Computed values

We ran r²SCAN on CsY3ThNi3C9 in Pmn21 and found that its mass per unit volume is 5.89 g/cm³, its energy relative to competing phases is 84 meV/atom, its atomization energy per atom is 6.27 eV/atom and its total density of states (TDOS) at EF is 0.35 per eV per atom.
We ran r²SCAN on Cu2Ti4O in Fd-3m and found that its mass per unit volume is 6.02 g/cm³, its energy relative to competing phases is -37 meV/atom, its atomization energy per atom is 5.17 eV/atom and its total density of states (TDOS) at EF is 0.57 per eV per atom.
When WTiC2 in P63/mmc is calculated with r²SCAN, the mass per unit volume is 10.50 g/cm³, the energy relative to competing phases is 9 meV/atom, the atomization energy per atom is 7.57 eV/atom and the total density of states (TDOS) at EF is 0.09 per eV per atom.
When Ba2BeSi2O7 in P-421m is calculated with r²SCAN, the mass per unit volume is 4.50 g/cm³ and the atomization energy per atom is 6.24 eV/atom.